Crystal  Symmetry  System  Functional  Remark  Result
V4GeSiN2  P-6m2, no. 187  -  GGA-PBEsol  -  formation energy -0.9 eV per atom
LaNiCuGa  R3m, no. 160  +3% uniaxial strain along [1-100]  GGA-PBEsol  -  lowest zone-center optical phonon frequency (negative if imaginary) 83.29 1/cm
SrMg2N2  P-3m1, no. 164  +1% biaxial strain in the (0001) plane  AM05  -  average volume per atom 15 A^3/atom
YTi2N3  I4/mmm  on the lattice of YZr2N3  GGA-PBEsol  -  density of states within about 0.2 eV of the Fermi energy 0.453 states/eV per atom
HOF  P212121, no. 19  at 4 GPa  HSE06+D3  -  lowest zone-center optical phonon frequency (negative if imaginary) 93.97 1/cm
NH4At  Imm2, no. 44  -2% biaxial strain in the (001) plane  GGA-PBEsol  doubtful: two programs disagree under PBEsol  lowest zone-center optical phonon frequency (negative if imaginary) -73.53 1/cm
KGaAsH  P3m1, no. 156  -  PBE0  -  calculated energy band gap 2.5 eV
Ga3B2As4Sb  Imm2, no. 44  -  SCAN  -  density of states within about 0.2 eV of the Fermi energy 0.036 states/eV per atom
CaMg2Ag3  P4/mmm, no. 123  -  HSE06  without LO-TO splitting  highest-frequency Γ mode without LO–TO splitting 207 1/cm
CsAg2RhF6  R-3, no. 148  -  GGA-PBEsol  -  ε(0) 7
MgCd3S2Se2  R3m, no. 160  at 6 GPa  r²SCAN  -  volumetric strain -8.610 %
PtNi5  P-6m2, no. 187  -1.5% biaxial strain in the (0001) plane  MEAM (force field)  -  strain energy 7.462 meV per atom; mean biaxial stress (tension positive) -7.003 GPa